Within DFT-PBEsol, CsLaCdSe3 (cesium lanthanum cadmium selenide) [No. 63] is found to have a density of 5.218 g/cm³, a mean distance to the nearest neighbour of 2.850 Å, a lattice constant a of 4.397 Å, a lattice constant b of 15.76 Å, a lattice constant c of 11.41 Å and a mean distance from the La site to its 6 nearest neighbours of 3.006 Å.
Within DFT-r2SCAN, YPdGa [P-62m] (-1.6% biaxial strain in the (0001) plane) (remark: doubtful) is found to have a density of states within about 0.2 eV of the Fermi level of 0.647 states/eV per atom and an energy relative to the unstrained cell of 4.665 meV/atom.
Hf3Si3N8 [No. 5] was studied in PET-OMAD-S+D3(BJ) (machine-learned potential), where its lowest optical phonon at the zone centre (negative if imaginary) equals 99.80 cm⁻¹.
YSn3N4 [P63/mmc] was studied in r2SCAN+SOC, where its formation energy equals -0.12 eV per atom.
Within DFT (LDA), Pd3Pt2Ni3 [R3m] (spins ferromagnetic) is found to have a magnetic moment of 0.42 μB per atom.
Within PET-OMAD-S (machine-learned potential), ZnV2Se4 (zinc vanadium selenide) [No. 12] (+1% biaxial strain in the (001) plane) is found to have an energy relative to the unstrained cell of 1.540 meV/atom and a mean in-plane stress, positive in tension of 1.376 GPa.
Within BEEF-vdW, MnPtSe4 [C2/m] (remark: doubtful: it relaxed to a cell whose proportions differ from the given one's by over 8%) is found to have a shear modulus (Hill average) of 11.39 GPa, a Young's modulus (Hill average) of 28.22 GPa, a largest spin moment on one atom of 3.152 μB and a Poisson's ratio (Hill average) of 0.239.
Within PET-OMat-S (machine-learned potential), PbCd3S4 (lead cadmium sulfide) [No. 6] is found to have a volume of 28.4 Å³ per atom.
Within DFT-HSE06, FeLaSrBaO6 [No. 216] (remark: not the ground state; doubtful: it includes the strain energy of another functional's geometry) is found to have a formation energy of -2.39 eV per atom.
Within SevenNet-l3i5 (machine-learned potential), Ti2WMoCo8 [P3m1] is found to have a shear modulus (Hill average) of 75.90 GPa, a Young's modulus (Hill average) of 207.2 GPa, an elastic constant C11 of 400.4 GPa, an elastic constant C12 of 215.6 GPa, an elastic constant C13 of 184.8 GPa and an elastic constant C33 of 347.6 GPa.
Within DFT-HSE06, Ta6CoC3S6 [C2/m] (remark: doubtful: it includes the strain energy of another functional's geometry) is found to have a formation energy of -1.01 eV per atom.
Within MEAM (force field), Fe3Al2 [Fdd2] is found to have a volume of 12.6 Å³ per atom.